Computed values

the reaction NHN* → NH* + N* on Cu(111) by rev-vdW-DF2 (remark: this method missed its lab check) => forward barrier E_a,fwd, referenced to the adsorbed reactant 1.22 eV
the reaction CH2C(C)C(C)CO* → CH2C(C)CC* + CO* on Ru(0001) by r2SCAN+rVV10//rev-vdW-DF2 (remark: the same calculation in rev-vdW-DF2 missed its lab check) => forward barrier E_a,fwd, referenced to the adsorbed reactant 0.71 eV